{"compound": "α-cristobalite SiO2(101) with 4.9 single silanols per nm²", "system": "band of the skeletal bend at CH bonded to two C and Ir (mixed with the antisymmetric Ir-C stretch of CH bonded to two C and Ir; the 2nd highest in wavenumber of 4 such; 2 modes per cell) at the reacting site after the step O-H* + Ir(MeCp)(chd) → O-Ir(chd)* + MeCpH (chd = 1,3-cyclohexadiene), 1.6 nm² cell", "method": "PBEsol", "remark": "such values missed their lab check in r2SCAN+rVV10; the product may have lower forms; less sure, as it couples to atoms that were held", "harmonic band position averaged over modes with intensities as weights [cm-1]": 609}